r2SCAN run on cubic GaAs (gallium(III) arsenide) (F-43m, no. 216), (111) surface, As atom 0.97 Å beneath the outermost atom on one side of a stepped slab, thickness 19.6 Å, in-plane cell 8.02 Å × 8.02 Å, cell angle 60° (remark: may depend on the slab's thickness) finished: Bader charge = -0.61 e, minimum As-Ga distance = 2.439 Å
r2SCAN run on cubic AlN (aluminium nitride) (F-43m, no. 216), (111) surface, Al atom 0.63 Å beneath the outermost atom on one side of a stepped slab, thickness 20.2 Å, in-plane cell 6.18 Å × 6.18 Å, cell angle 60° (remark: may depend on the slab's thickness) finished: Bader charge = 2.41 e, minimum Al-N distance = 1.781 Å
r2SCAN run on cubic GaP (gallium(III) phosphide) (F-43m, no. 216), (111) surface, Ga atom 2.48 Å beneath the outermost atom on one side of a stepped slab, thickness 18.9 Å, in-plane cell 7.71 Å × 7.71 Å, cell angle 60° (remark: may depend on the slab's thickness) finished: Bader charge = 0.87 e, minimum Ga-P distance = 2.369 Å
r2SCAN run on hexagonal MoC (molybdenum monocarbide) (P-6m2, no. 187), (0001) surface, WC-type, stepped cut, 16.9 Å slab, 5.82 × 5.82 Å cell with a 60° angle, one face, highest-lying C atom finished: Bader charge = -0.88 e, nearest-neighbour C-C distance = 1.367 Å
r2SCAN run on cubic InSb (indium(III) antimonide) (F-43m, no. 216), (111) surface, Sb atom 1.49 Å beneath the outermost atom on one side of a stepped slab, thickness 18.9 Å, in-plane cell 9.27 Å × 9.27 Å, cell angle 60° (remark: may depend on the slab's thickness) finished: Bader charge = -0.55 e, minimum Sb-In distance = 2.883 Å